Formula, Space group, Case, Functional, Magnetization M [Bohr magnetons per atom]
cubic Ti3Si, Fm-3m, -, DFT-LDA, 0.19
IrIn2BiO8, Cmmm, -1.6% biaxial strain in the (001) plane, vdW-DF2, 0.13
tetragonal ZrTaCoSi2, I-4m2, -, WC, 0.31
tetragonal Mn3Co4Ga, P4/mmm, -, r2SCAN meta-GGA, 1.61